Calculated properties

| Formula | Case | Functional | Remark | Vibrational frequency of Cl in the fixed host (lowest of three modes) [cm⁻¹] | Vibrational frequency of Cl in the fixed host (middle of three modes) [cm⁻¹] | Vibrational frequency of Cl in the fixed host (highest of three modes) [cm⁻¹] |
|---|---|---|---|---|---|---|
| Cl absorbed interstitially beneath the Al-terminated (110) surface of γ-phase TiAl | indices of the four-atom cell, 1.5 Cl atoms/nm², most stable site up to 2.15 Å deep | rev-vdW-DF2 | metastable, as a structure with a displaced host atom lies lower | 321 | 332 | 343 |
| added chlorine atom in amorphous Ru$_{37}$Ta$_{37}$N$_{26}$ | in one cell, at the highest saddle of the easiest endless path, with nearby atoms Ru 2.25, Ru 2.26, Ru 2.33, Ru 2.37, Ru 2.44, Ta 2.47 Å away | r2SCAN | a learned potential made the glass; no mode is imaginary here, as the unstable one also moves the host | 221 | 282 | 385 |
| an extra Cl atom in amorphous Ti42C17N41 | in one cell, at the most stable site, with nearby atoms Ti 2.36, Ti 2.37, Ti 2.44 Å away | r2SCAN | a most stable site has a host atom moved to another place, and a lower one may have been missed; a learned potential made the glass | 178 | 296 | 352 |
| added chlorine atom in amorphous Ta$_{50}$Si$_{20}$N$_{30}$ | in one cell, at the highest saddle of the easiest endless path, with nearby atoms Si 2.26, Ta 2.39, Ta 2.45, Si 2.46, Ta 2.47, Ta 2.65 Å away | r2SCAN | a learned potential made the glass; no mode is imaginary here, as the unstable one also moves the host | 200 | 280 | 359 |